Calculations on ZnSr₂O₃ (Immm) with r²SCAN yield a mean atomic volume of 15 Å³ per atom.